DFT-PBE predicts that GeSiO4 (P2/c, no. 13) (-1% (001) biaxial strain) has an effective mass of electrons of 0.32 m_0.